DFT results

Crystal & Case & Theory & Remark & Result \\
\hline
bare Ru(0001) & surface Ru atom (bonded to 9 Ru, and to C and Si of the adsorbate; 0.1 Å above the adsorbate-free surface's top heavy atom) beside reacted SiMe3Cl (split into C3H9Si (on Ru) and Cl (on Ru)), coverage 0.99 per nm² & r²SCAN ΔSCF on r²SCAN+rVV10 geometries & its lab check passed, but had no case like this; other products may be lower & Ru 3d5/2 binding energy (referenced to the Fermi level, calibrated to one measured line) 279.73 eV; Ru 3d5/2 binding energy shift relative to the substrate peak -0.27 eV; initial-state term of ΔE_B(Ru 3d5/2) relative to the substrate line -0.22 eV; final-state (screening) contribution to the Ru 3d5/2 binding energy shift from the substrate line -0.05 eV \\
clean (110) surface of RuAl & surface Ru atom (bonded to 6 Al and 4 Ru, and to As of the adsorbate; 0.1 Å above the adsorbate-free surface's top heavy atom) beside intact adsorbed AsH3, coverage 1.00 per nm² & PBEsol ΔSCF on r²SCAN+rVV10 geometries & its lab check passed, but had no case like this; its calibration, in a metal, may not carry over; at best metastable, as a reacted form is lower & Ru 3d5/2 binding energy (referenced to the Fermi level, calibrated to one measured line) 278.87 eV \\